Computed values

When a neutral vacancy on the Pu sublattice (15-fold site) in rhombohedral PuB2C (No. 166) (periodic cell with 24 atoms) is calculated with PBEsol, the near-Fermi-level density of states (DOS, window half-width ≈ 0.4 eV) is 1.182 states/eV per atom, the DOS spin polarization near EF is 76.87 %, the net μ_spin per cell is 21.81 μB and the largest on-site spin moment is 4.076 μB.
We ran Hartree-Fock on a neutral vacancy on the Hg sublattice (site 5 of 5) in trigonal ZnHg5Te6 (No. 156) (periodic cell with 48 atoms) (remark: doubtful: the run may have ended in a false, metastable or unconverged electronic or spin state) and found that its net μ_spin per cell is 0.500 μB and its largest on-site spin moment is 0.086 μB.
We ran r2SCAN+D3(BJ)-ATM on a neutral Ti antisite on the Si site (site 3 of 3) in monoclinic ordered TiSi0.75Ge0.25 (No. 10) (periodic cell with 32 atoms) and found that its near-Fermi-level density of states (DOS, window half-width ≈ 0.4 eV) is 0.593 states/eV per atom.
We ran SOGGA on P-site Sb in orthorhombic Nb5Si2P (No. 69) (substituted fraction x = 1/4) and found that its near-Fermi-level density of states (DOS, window half-width ≈ 0.4 eV) is 0.534 states/eV per atom.
When Co3Cu2Al8 (Cmmm) is calculated with PET-OMat-S (machine-learned potential), the volume is 14.4 Å3/atom.
We ran MACE-MPA-0 (machine-learned potential) on tetragonal Rh4CrTi5 (No. 123) and found that its formation energy per atom is -0.65 eV per atom.
We ran PBEsol on monoclinic Ga2ZnSr2 (No. 12) and found that its formation energy per atom is -0.38 eV per atom.
When trigonal AgPt2Te3 (No. 164) is calculated with OFR2 (remark: doubtful: it includes the strain energy of another functional's geometry), the formation energy per atom is -0.29 eV per atom.
We ran PBEsol on monoclinic Ti5Te8 (No. 12) and found that its near-Fermi-level density of states (DOS, window half-width ≈ 0.4 eV) is 0.725 states/eV per atom.
We ran PBEsol on SrRuAgP (P4/nmm) and found that its near-Fermi-level density of states (DOS, window half-width ≈ 0.2 eV) is 0.484 states/eV per atom.
We ran SevenNet-0 (machine-learned potential) on tetragonal MnAgCuSiS4 (No. 82) and found that its Voigt–Reuss–Hill shear modulus is 16.39 GPa, its modulus of elasticity (Hill average) is 45.30 GPa, its highest phonon frequency at q = 0 for the cell used in the calculation is 441.4 cm^-1, its energy relative to the composition-weighted average of Cu2MnSiS4 and Ag2MnSiS4 in their I-42m forms is 5.996 meV/atom, its Hill-averaged Poisson ratio is 0.382 and its longitudinal sound speed in the polycrystalline material is 4.650 km s⁻¹.
When a (101)-oriented tetragonal ordered NbW0.2Mo0.8 surface (No. 123) (6.3 Å slab) is calculated with r2SCAN, the work function is 3.70 eV.
When Si-site Sb in trigonal Mo4W2C5Si (No. 156) (substituted fraction x = 1/4) is calculated with r2SCAN, the energy of substitution is 2.52 eV.
When the (11-20) surface of NaMgCuF6 (P312) (10.3 Å film) is calculated with r2SCAN (remark: doubtful: the run may have ended in a false, metastable or unconverged electronic or spin state), the IP is 8.68 eV.
We ran PBEsol on a (110)-oriented tetragonal NiCr4V5 surface (No. 123) (4.1 Å slab) and found that its work function is 4.70 eV.
We ran r2SCAN on La substituting for Hf in cubic Hf3N4 (I-43d) (1 in 12) and found that its a-axis lattice constant is 6.805 Å, its mean distance between the dopant and its 8 nearest neighbours is 2.491 Å and its relative change in mean atomic volume is 4.476 %.